{"compound": "Sb-site-doped GaSb (F-43m) with 2.7×10²⁰ Ge atoms per cm³ (1.56% of that sublattice)", "system": "neutral dopants in a periodic supercell, undoped r2SCAN+rVV10 lattice parameters", "method": "DFT (r2SCAN)", "remark": "not checked against measurements", "calculated strain-only band gap change ΔE_g on doping [eV]": 0.028}
{"compound": "Ge (Fd-3m) with Zn on 0.781% of the Ge sites (3.4×10²⁰ cm⁻³)", "system": "periodic array of neutral dopants, at the undoped r2SCAN lattice", "method": "DFT (r2SCAN)", "remark": "not checked against measurements", "calculated strain-only band gap change ΔE_g on doping [eV]": 0.001}